Computed values

Compound	Space group	System	Method	Result
BaGa2ZrCl8	#10	-	r2SCAN+rVV10 shifted to the HSE06 gap	absorption threshold for vertical transitions at α = 1 μm⁻¹ 3.18 eV; calculated energy difference ΔE (absorption onset minus band gap) 0.28 eV; absorption threshold for vertical transitions at α = 10 μm⁻¹ 3.24 eV; optical absorption coefficient for vertical transitions at a wavelength of 589 nm 0.00 per μm; η_max of an ideal 0.5 μm thick solar cell (direct transitions only) 2.9 %
Sr3Pd2Ge4	#12	-	r²SCAN	46 component of the elastic stiffness tensor in Voigt notation -1.7 GPa
Sc4Co3Pt	Pmmm	-	r²SCAN	ħω_p (intraband, unscreened) 4.70 eV; minimum principal-axis bare plasma energy ħω_p,min 4.37 eV; lowest plasmon frequency 13.74 eV; solar absorptance of an opaque sample 49 %; luminous transmittance T_lum for a 10 nm thin film 28 %; energy width ΔE of the hyperbolic window 0.00 eV
RbTl2LaI6	R3	-	r2SCAN+rVV10	occupation n_4p per Rb atom 6.0; Rb 4p-band center vs. VBM (occupied states) -10.17 eV; occupation n_6s per Tl atom 2.0; Tl 6s-band center vs. VBM (occupied states) -3.86 eV; occupation n_6p per Tl atom 0.9; occupation n_5d per La atom 1.7
AuSn2	#58	-	r²SCAN	44 component of the elastic stiffness tensor in Voigt notation 13.8 GPa; 55 component of the elastic stiffness tensor in Voigt notation 39.5 GPa; 66 component of the elastic stiffness tensor in Voigt notation 38.6 GPa
C28H24N2O2S	#5	-	r2SCAN+SOC	spin-splitting energy ΔE (VB) 0.00 meV; conduction-band spin splitting 0.00 meV
Cr3Ru	#123	-	r²SCAN	occupation n_3d per Cr atom 5.0; mean energy of the filled chromium 3d states measured from the Fermi level -2.75 eV; occupation n_4d per Ru atom 7.3; mean energy of the filled ruthenium 4d states measured from the Fermi level -3.19 eV
Y3Pd3Ga8	#71	-	r²SCAN	interband ε2 at 0.5 eV 49; interband ε2 at 0.75 eV 26; interband ε2 at 1 eV 31; interband ε2 at 1.25 eV 33; interband ε2 at 1.5 eV 35; interband ε2 at 2 eV 29
GdCoGa2	Cmmm	155Gd Mössbauer spectrum	r²SCAN	Gd Mössbauer isomer shift with respect to a source in SmPd3 0.46 mm/s; eQV_zz(Gd) 3.62 mm/s; electric field gradient Vzz at Gd 8.21 ×10²¹ V/m²; η of the EFG at Gd 0.20
RbKVCl6	#5	-	r2SCAN+U+rVV10	energy above the convex hull 104 meV per atom; density 2.27 g/cm3
EuOsIrSi2	I-4m2	-	r²SCAN	net spin moment 1.4 μ_B/atom
Cs2NaVO4	P21/m	-	r²SCAN	11 component of the elastic stiffness tensor in Voigt notation 64.6 GPa; 12 component of the elastic stiffness tensor in Voigt notation 12.2 GPa; 13 component of the elastic stiffness tensor in Voigt notation 28.7 GPa; 22 component of the elastic stiffness tensor in Voigt notation 72.2 GPa; 23 component of the elastic stiffness tensor in Voigt notation 21.6 GPa; 33 component of the elastic stiffness tensor in Voigt notation 63.5 GPa
MnO2	#166	-	r2SCAN+U+rVV10	Js 1.12 T
Y2Bi	#62	-	r2SCAN+rVV10	Js 0.14 T; P(EF) 51 %
HfTi2NbN4	#10	-	r²SCAN	average Bader volume per Hf atom 10.4 Å^3; average Bader volume per Ti atom 7.9 Å^3; average Bader volume per Nb atom 11.4 Å^3; average Bader volume per N atom 11.3 Å^3
Y6BiSb2Te3	C2/m	-	r2SCAN+rVV10	nearest-neighbour bond length d(Y–Sb) 3.03 Å; nearest-neighbour bond length d(Y–Bi) 3.09 Å; nearest-neighbour bond length d(Y–Te) 3.10 Å
HgCdPCl2	#12	-	r2SCAN+rVV10	energy above the convex hull 19 meV per atom; atomisation energy per atom 2.49 eV atom⁻¹; density 5.87 g/cm3; DFT+SOC formation energy -0.844 eV atom⁻¹
Ti4VMn5	#123	-	r²SCAN	electric field gradient Vzz at V -0.13 ×10²¹ V/m²; η of the EFG at V 0.00; absolute value of the nuclear quadrupole coupling constant of vanadium 0.160 MHz; highest zero-field quadrupole resonance frequency of the V nuclei 0.034 MHz
LaSnS	#129	-	r2SCAN+rVV10	L* value 66; a* value 5; b* 2; CIELAB chroma C* 6
LaOTeSe2	#129	-	r²SCAN	11 component of the elastic stiffness tensor in Voigt notation 122 GPa; 12 component of the elastic stiffness tensor in Voigt notation 70.9 GPa; 13 component of the elastic stiffness tensor in Voigt notation 29.5 GPa; 33 component of the elastic stiffness tensor in Voigt notation 92.4 GPa; 44 component of the elastic stiffness tensor in Voigt notation 19.2 GPa; 66 component of the elastic stiffness tensor in Voigt notation 51.9 GPa
ZrSiSb	#129	-	r²SCAN	N(EF) with SOC 0.34 per eV per atom
Zr4InGaN2	#187	-	r²SCAN	volume-normalised absorption cross-section of a small spherical particle in water over 400–700 nm 14 μm²/μm³; volume-normalised absorption cross-section of a small spherical particle in water over 700–1350 nm 5.1 μm²/μm³
Ca3Fe2Re2O12	#1	-	r2SCAN+U	mean net atomic charge of Ca from Bader analysis 1.62 e; mean net atomic charge of Fe from Bader analysis 1.63 e; mean net atomic charge of Re from Bader analysis 3.05 e; mean net atomic charge of O from Bader analysis -1.18 e
C28H26N4O4	#2	-	r2SCAN+rVV10	mh* (11° from a) 5.8 m0; hole effective mass at 13° from the normal to the ac plane 26 m0
Sc2RuSnC	#123	-	r²SCAN	occupation n_3d per Sc atom 1.9; mean energy of the filled scandium 3d states measured from the Fermi level -2.76 eV; occupation n_4d per Ru atom 7.1; mean energy of the filled ruthenium 4d states measured from the Fermi level -2.80 eV; occupation n_5s per Sn atom 1.4; mean energy of the filled tin 5s states measured from the Fermi level -8.32 eV
MgCu2Zn4	#139	-	r²SCAN	electric field gradient Vzz at Mg -0.10 ×10²¹ V/m²; η of the EFG at Mg 0.00; absolute value of the nuclear quadrupole coupling constant of magnesium 0.501 MHz; highest zero-field quadrupole resonance frequency of the Mg nuclei 0.150 MHz; electric field gradient Vzz at Cu -3.67 ×10²¹ V/m²; η of the EFG at Cu 0.00
La2YMg3	#123	-	r²SCAN	Fermi-level density of states 1.09 per eV per atom
AgCuAs2O6	#15	-	r²SCAN	electric field gradient Vzz at As -15.5 ×10²¹ V/m²; η of the EFG at As 0.47; absolute value of the nuclear quadrupole coupling constant of arsenic 117 MHz; highest zero-field quadrupole resonance frequency of the As nuclei 60.4 MHz
Ir2AuSi4	#166	-	r²SCAN	interband ε2 at 3 eV 9.7; interband ε2 at 5 eV 8.2
Sc2VO5	Pna21	-	HSE	calculated smallest valence-to-conduction band separation at the same k-point 2.56 eV
ScZrRu	#63	-	r²SCAN	L* value 79; a* value 0.00; b* 3; CIELAB chroma C* 3
La8Ir3PtAu4	#166	-	r²SCAN	optical reflectivity R at 450 nm 33 %; optical reflectivity R at 550 nm 53 %; optical reflectivity R at 633 nm 71 %; optical reflectivity R at 650 nm 70 %